| Formula | Symmetry | Theory | Remark | Density of states N(E) averaged over approximately EF ± 0.4 eV [states/eV per atom] |
|---|---|---|---|---|
| Cr4In | I4/m | r2SCAN | not the ground state; doubtful | 0.742 |